Computed values

α-cristobalite SiO2(101) with 4.9 single silanols per nm², reaction B-O-H* + ZnEt2 → B-O-ZnEt* + C2H6 (next cycle's ligand exchange; following O-H* + BCl3 → O-BCl2* + HCl and then O-BCl2* + H2O → O-BCl(OH)* + HCl and then O-BCl(OH)* + H2O → O-B(OH)2* + HCl; the grafted B is bonded to one O of the surface), 1.63 nm² cell by r2SCAN+rVV10 => top of the slab's occupied states referenced to vacuum after the step once any gaseous product has left -6.63 eV, lowest unoccupied eigenvalue of the final-state slab (E_vac = 0, any gas-phase product removed) -1.58 eV, change in outward dipole moment per cell from the pre-reaction to the post-reaction surface (any gaseous product removed) -0.14 e Å